First-principles data

According to LDA (VWN), tetragonal Fe$_3$Ta$_2$Zr [No. 123] has a net spin moment of 0.30 μ_B/atom.

At the PBEsol+DMFT level, tetragonal In$_2$Ru [No. 123] shows a largest long-lived d-shell local moment in the paramagnetic state of 0.093 μB, a maximum instantaneous local moment of a d shell of 1.454 μB and a m*/m$_{band}$ of 1.138.

According to MS-B86bl, tetragonal Cu$_2$LuGeP [No. 107] has a density of states N(E) averaged over approximately E$_F$ ± 0.2 eV of 0.438 states/eV per atom.

At the DFT-r2SCAN level, monoclinic GaIn$_5$N$_5$As [No. 8] ((001)-plane biaxial strain: -2%) shows a longest Ga bond length in the first coordination shell of 2.081 angstrom and a strain perpendicular to the (001) plane of 1.931 %.

At the SCAN level, hexagonal PtS$_2$ [No. 186] (cell parameters taken from PbS$_2$) shows an effective mass of electrons of 0.43 m0.

At the r²SCAN+D3(BJ) level, monoclinic AgCuC$_8$P$_6$ [No. 8] shows a formation energy from the elements of 0.89 eV atom⁻¹.

According to DFT-r2SCAN, Cr4Zn2CAs [P-3m1] (remark: doubtful) has a net spin moment of 0.61 μ_B/atom.

At the DFT-HSE06 level, tetragonal Sc$_2$Sr$_2$O$_5$ [No. 123] ((100)-plane biaxial strain: -0.75%) shows a calculated band-gap energy of 3.52 eV.